formula; case; functional; remark; characteristic distance from Ru to its nearest Ru neighbour [Å]; typical nearest-neighbour distance from Ru to Zr [Å]; characteristic distance from Zr to its nearest Zr neighbour [Å]
Ru50Zr50 with an amorphous structure; melt-quenched; PBEsol; a learned potential made the glass; 2.70; 2.60; 3.09